Calculated properties

| Compound | Symmetry | Case | Method | Remark | Result |
|---|---|---|---|---|---|
| diamond-cubic Ge | Fd-3m | P on Ge's site next to P on Ge's site, net spin 1 μB at charge +1 and 0 μB at charge 0 | HISS | the pair isn't bound at some charges; such values missed their lab check | E_rel (q = +1, from the q = 0 geometry) 0.20 eV; mean number of phonons emitted (Huang–Rhys factor) on relaxing in charge state +1 from the charge 0 geometry 13; effective vibrational quantum ħΩ at charge +1 along the generalized coordinate Q between charge states +1 and 0 16 meV; E_rel (q = 0, from the q = +1 geometry) 0.22 eV; mean number of phonons emitted (Huang–Rhys factor) on relaxing in charge state 0 from the charge +1 geometry 13; effective vibrational quantum ħΩ at charge 0 along the generalized coordinate Q between charge states +1 and 0 17 meV |
| monoclinic HfO2 | - | substitutional Y impurity at the Hf site complexed with H in an interstitial position, net magnetization 1 μB (q = +1), 0 μB (q = 0) | HISS | from an extrapolated curve; such values missed their lab check | E_rel (q = +1, from the q = 0 geometry) 1.36 eV; mean number of phonons emitted (Huang–Rhys factor) on relaxing in charge state +1 from the charge 0 geometry 44 |
| beta-Si3N4 | P63/m | Tc on Si's site, net spin 1 μB at charge +2 and 2 μB at charge +1 | HSE06 hybrid DFT | such values missed their lab check | E_rel (q = +2, from the q = +1 geometry) 0.69 eV; mean number of phonons emitted (Huang–Rhys factor) on relaxing in charge state +2 from the charge +1 geometry 13; effective vibrational quantum ħΩ at charge +2 along the generalized coordinate Q between charge states +2 and +1 43 meV; E_rel (q = +1, from the q = +2 geometry) 0.72 eV; mean number of phonons emitted (Huang–Rhys factor) on relaxing in charge state +1 from the charge +2 geometry 13; effective vibrational quantum ħΩ at charge +1 along the generalized coordinate Q between charge states +2 and +1 44 meV |
| cubic Y2O3 | Ia-3 | Ge on Y's site, on the Y site with 6 O neighbours at a mean 2.28 Å, net spin 0 μB at charge +1 and 1 μB at charge 0 | HISS | one charge is never the lowest (negative U); such values missed their lab check | E_rel (q = +1, from the q = 0 geometry) 2.80 eV |
| zinc-blende AsGa | F-43m | substitutional S impurity at the As site complexed with the Ga vacancy, net magnetization 2 μB (q = 0), 1 μB (q = -1) | HISS | the spin is unsure; such values missed their lab check | E_rel (q = 0, from the q = -1 geometry) 0.24 eV; mean number of phonons emitted (Huang–Rhys factor) on relaxing in charge state 0 from the charge -1 geometry 19; effective vibrational quantum ħΩ at charge 0 along the generalized coordinate Q between charge states 0 and -1 12 meV; E_rel (q = -1, from the q = 0 geometry) 0.35 eV; mean number of phonons emitted (Huang–Rhys factor) on relaxing in charge state -1 from the charge 0 geometry 25; effective vibrational quantum ħΩ at charge -1 along the generalized coordinate Q between charge states 0 and -1 13 meV |
| hexagonal La2O3 | P-3m1 | Bi on La's site, net spin 0 μB at charge 0 and 1 μB at charge -1, in a metastable form at charge 0 | DD-r2SCAN | one charge is never the lowest (negative U); such values missed their lab check | E_rel (q = 0, from the q = -1 geometry) 1.51 eV; mean number of phonons emitted (Huang–Rhys factor) on relaxing in charge state 0 from the charge -1 geometry 63; effective vibrational quantum ħΩ at charge 0 along the generalized coordinate Q between charge states 0 and -1 21 meV; effective vibrational quantum ħΩ at charge -1 along the generalized coordinate Q between charge states 0 and -1 22 meV |
| Si-I | - | As substitutional complexed with a Pt substitutional, net magnetization 0 μB (q = +1), 1 μB (q = 0) | HISS | such values missed their lab check | E_rel (q = +1, from the q = 0 geometry) 0.15 eV; mean number of phonons emitted (Huang–Rhys factor) on relaxing in charge state +1 from the charge 0 geometry 6.8; effective vibrational quantum ħΩ at charge +1 along the generalized coordinate Q between charge states +1 and 0 21 meV; E_rel (q = 0, from the q = +1 geometry) 0.14 eV; mean number of phonons emitted (Huang–Rhys factor) on relaxing in charge state 0 from the charge +1 geometry 6.6; effective vibrational quantum ħΩ at charge 0 along the generalized coordinate Q between charge states +1 and 0 21 meV |
| 3C-SiC | F-43m | O on C's site, net spin 0 μB at charge +2 and 1 μB at charge +1 | HISS | such values missed their lab check | E_rel (q = +2, from the q = +1 geometry) 0.12 eV; mean number of phonons emitted (Huang–Rhys factor) on relaxing in charge state +2 from the charge +1 geometry 1.1; effective vibrational quantum ħΩ at charge +2 along the generalized coordinate Q between charge states +2 and +1 85 meV; E_rel (q = +1, from the q = +2 geometry) 0.12 eV; mean number of phonons emitted (Huang–Rhys factor) on relaxing in charge state +1 from the charge +2 geometry 1.1; effective vibrational quantum ħΩ at charge +1 along the generalized coordinate Q between charge states +2 and +1 83 meV |
| alpha-quartz O2Si | - | substitutional B impurity at the Si site complexed with a substitutional P impurity at the Si site, μ_tot(q = 0) = 0 μB, μ_tot(q = -1) = 1 μB, q = 0 in a metastable atomic configuration | HSE06 hybrid DFT | one charge is never the lowest (negative U); from an extrapolated curve; such values missed their lab check | E_rel (q = -1, from the q = 0 geometry) 3.92 eV; mean number of phonons emitted (Huang–Rhys factor) on relaxing in charge state -1 from the charge 0 geometry 85 |
| h-BN | P63/mmc | vacancy of N, net spin 1 μB at charge 0 and 0 μB at charge -1 | HISS | such values missed their lab check | E_rel (q = 0, from the q = -1 geometry) 0.93 eV; mean number of phonons emitted (Huang–Rhys factor) on relaxing in charge state 0 from the charge -1 geometry 20; effective vibrational quantum ħΩ at charge 0 along the generalized coordinate Q between charge states 0 and -1 41 meV; E_rel (q = -1, from the q = 0 geometry) 0.73 eV; mean number of phonons emitted (Huang–Rhys factor) on relaxing in charge state -1 from the charge 0 geometry 16; effective vibrational quantum ħΩ at charge -1 along the generalized coordinate Q between charge states 0 and -1 38 meV |
| alpha-Al2O3 | - | substitutional W impurity at the Al site, net magnetization 2 μB (q = +1), 3 μB (q = 0) | HISS | a lower state was found; such values missed their lab check | E_rel (q = +1, from the q = 0 geometry) 1.16 eV; mean number of phonons emitted (Huang–Rhys factor) on relaxing in charge state +1 from the charge 0 geometry 13; effective vibrational quantum ħΩ at charge +1 along the generalized coordinate Q between charge states +1 and 0 81 meV; E_rel (q = 0, from the q = +1 geometry) 1.22 eV; mean number of phonons emitted (Huang–Rhys factor) on relaxing in charge state 0 from the charge +1 geometry 14; effective vibrational quantum ħΩ at charge 0 along the generalized coordinate Q between charge states +1 and 0 81 meV |
| InGaZnO4 | P2/m | Li on Zn's site next to N on O's site, with its cations ordered, on the O site with 2 Ga + 2 Zn neighbours at a mean 2.03 Å, net spin 1 μB at charge +3 and 2 μB at charge +2, in a metastable form at charge +3 | HISS | it has rearranged away from the named sites; one charge is never the lowest (negative U); from an extrapolated curve; such values missed their lab check | E_rel (q = +3, from the q = +2 geometry) 1.50 eV; mean number of phonons emitted (Huang–Rhys factor) on relaxing in charge state +3 from the charge +2 geometry 41 |